Calculated properties

Q: What does r2SCAN meta-GGA give for KMnBiCl<sub>6</sub> in P312, No. 149 (no spin)?
A: The lattice parameter a is 6.691 Å, the ρ is 3.321 g/cm^3 and the mean nearest-neighbour distance is 2.494 Å.

Q: What does DFT (PBEsol) give for LiLu<sub>2</sub>NbO<sub>6</sub> in P2<sub>1</sub>/c, No. 14?
A: The lattice parameter a is 5.225 Å, the b lattice parameter is 5.507 Å, the lattice constant c is 9.280 Å, the ρ is 7.944 g/cm^3, the mean nearest-neighbour distance is 2.023 Å and the β angle of the conventional unit cell is 121.3 degrees.

Q: What does r2SCAN meta-GGA give for Mo<sub>2</sub>RuNiSi<sub>2</sub> in R3m, No. 160?
A: The lattice parameter a is 4.033 Å, the lattice constant c is 19.56 Å, the ρ is 7.372 g/cm^3 and the mean nearest-neighbour distance is 2.428 Å.

Q: What does r2SCAN meta-GGA give for Y<sub>4</sub>ZnPdAu<sub>2</sub>Al<sub>8</sub> in Cm, No. 8?
A: The lattice parameter a is 8.768 Å, the b lattice parameter is 13.59 Å, the lattice constant c is 5.580 Å, the ρ is 6.183 g/cm^3, the mean nearest-neighbour distance is 2.711 Å and the β angle of the conventional unit cell is 113.2 degrees.

Q: What does DFT (PBEsol) give for SnZnAg2STe3 in Cm (+2% biaxial strain in the (001) plane)?
A: The lattice parameter a is 8.621 Å, the b lattice parameter is 8.844 Å, the lattice constant c is 7.441 Å, the ρ is 5.826 g/cm^3, the mean nearest-neighbour distance is 2.530 Å and the minimum distance from Zn to its nearest neighbors is 2.368 Å.

Task: estimate the HSE06 hybrid DFT result for K2ScInO4 in P-6m2.
Answer: lattice parameter a 3.264 Å, lattice constant c 24.54 Å, ρ 4.430 g/cm^3, mean nearest-neighbour distance 2.318 Å, minimum distance from K to its nearest neighbors 2.704 Å and first-shell K bond distance (max.) 2.731 Å

Q: What does r2SCAN meta-GGA give for Au<sub>4</sub>In<sub>3</sub>Sb<sub>3</sub> in P3m1, No. 156 (+2% biaxial strain in the (0001) plane)?
A: The lattice parameter a is 4.677 Å, the lattice constant c is 13.02 Å, the ρ is 10.08 g/cm^3, the mean nearest-neighbour distance is 2.829 Å, the minimum distance from Au to its nearest neighbors is 2.761 Å and the first-shell Au bond distance (max.) is 3.223 Å.

Q: What does r2SCAN meta-GGA give for Ba2PtCuSb2 in P-6m2 (-3% biaxial strain in the (0001) plane)?
A: The lattice parameter a is 4.433 Å, the lattice constant c is 10.03 Å, the ρ is 7.556 g/cm^3, the mean nearest-neighbour distance is 2.895 Å, the minimum distance from Cu to its nearest neighbors is 2.559 Å and the first-shell Cu bond distance (max.) is 2.559 Å.